Within r²SCAN, RbH$_5$P$_2$O$_8$ (space group No. 15) is found to have a CBM effective mass of 0.52 m₀. La$_2$PtCuGe$_4$ (space group No. 38) was studied in r²SCAN, where its La 5d partial density of states at the Fermi level per eV per La atom equals 0.34, its La 4f partial density of states at the Fermi level per eV per La atom equals 0.093, its Pt 5d partial density of states at the Fermi level per eV per Pt atom equals 0.21, its Cu 3d partial density of states at the Fermi level per eV per Cu atom equals 0.12, its Ge 4s partial density of states at the Fermi level per eV per Ge atom equals 0.048 and its Ge 4p partial density of states at the Fermi level per eV per Ge atom equals 0.25.